First-principles data

With r²SCAN, we obtain for HfZrTiNi4As3P [No. 6] an enthalpy of mixing ΔH_mix from the Pm end members HfZrTiNi4As4 and HfZrTiNi4P4 of 4.204 meV atom⁻¹.
With r2SCAN+rVV10, we obtain for the (10-10) surface plane of Co-Au-Cu-Sn compound CoAuCuSn3 [No. 164] (7.0-Å-thick slab) a calculated bandgap of 0.0 eV.
Calculations on the (100) surface plane of SrCu2SiS4 [No. 121] (9.2-Å-thick slab) with GGA-PBEsol yield a CBM depth below vacuum of 3.6 eV.
Calculations on Zn3CdGa2N2O4 [No. 1] with GGA-PBEsol yield a directionally averaged hole effective mass (harmonic mean) of 0.439 mₑ and an enthalpy of mixing ΔH_mix from the Cmc21 end members Zn2GaNO2 and Cd2GaNO2 of 8.020 meV atom⁻¹.
With r2SCAN+D3(BJ)+SOC, we obtain for the (11-20) surface of Hf2NbMoC4 [R3m] (6.4 Å film) a vacuum work function of 3.6 eV.
Calculations on the (11-20) surface plane of Ti2AlC (titanium aluminum carbide) [No. 160] (6.1-Å-thick slab) with r²SCAN yield a D(E) averaged from about 0.2 eV below to about 0.2 eV above E_F of 0.782 states/eV per atom.
With r²SCAN, we obtain for a neutral Sb vacancy defect (VSb) in AgSbSe3 [No. 12] (calculated in a cell of 30 atoms) an average outward breathing displacement of the defect's nearest neighbours of 0.059 Å and a maximum host-atom displacement of 0.207 Å.
With r²SCAN, we obtain for the Cu-Sn-Pb compound Cu4SnPb7 [No. 215] a volume of 25 A^3/atom.
Calculations on the (110) surface plane of Ti-W compound TiW4 [No. 87] (10.0-Å-thick slab) with EAM (force field) yield a surface energy of 3.2 J m⁻².
Calculations on the (10-10) surface plane of Sn2NiF6 (tin nickel fluoride) [No. 147] (20.3-Å-thick slab) with HSE yield an average nearest-neighbor distance ⟨d_NN⟩ of 2.050 Å, a distance between the top and bottom atomic planes of the slab of 18.60 Å and a min. internuclear distance of 1.926 Å.
With HSE, we obtain for the (110) surface plane of Ta-Rh compound Ta4Rh [No. 87] (10.1-Å-thick slab) (remark: doubtful: it includes the strain energy of another functional's geometry) a surface energy of 3.6 J m⁻².
Calculations on the Ba-Au-Ga-Al compound BaAu2GaAl [No. 129] with OFR2 yield a D(E) averaged from about 0.2 eV below to about 0.2 eV above E_F of 0.578 states/eV per atom.
Calculations on Ag2AuGaF6 (silver gold gallium fluoride) [No. 12] with HSE yield an a of 7.127 Å, a cell length b of 8.749 Å, a c lattice constant of 5.240 Å, a ρ of 6.593 g/cm3, an average nearest-neighbor distance ⟨d_NN⟩ of 1.993 Å and a β angle of the conventional unit cell of 113.1 °.
With r²SCAN, we obtain for a (001) slab of Co-Ni compound Co2Ni (approx. thickness: 10 Å, orientation: {100} (parent cubic basis), substitution: Fe for outermost Co) a magnetic moment per atom of 1.6 μ_B/atom.
Calculations on Rh5Ge3 (rhodium germanide) [No. 55] with HSE yield an enthalpy of formation of -0.7 eV atom⁻¹.
Calculations on neutral P on the Ni site (PNi) in MgNi4P2 (magnesium nickel phosphide) [No. 136] (calculated in a cell of 28 atoms) with GGA-PBEsol yield a D(E) averaged from about 0.4 eV below to about 0.4 eV above E_F of 0.523 states/eV per atom.